Computed values

r²SCAN+rVV10 predicts that orthorhombic potassium sodium aluminum arsenide K₂NaAlAs₂ [Ibam] has an absolute value of eQV_zz/h at the sodium nucleus of 2.64 MHz, a max. NQR freq. (Na) of 1.41 MHz, a principal component of the electric field gradient at the aluminum site of 0.089 ×10²¹ V/m², a quadrupole asymmetry parameter for aluminum of 0.19, an absolute value of eQV_zz/h at the aluminum nucleus of 0.317 MHz and a max. NQR freq. (Al) of 0.094 MHz.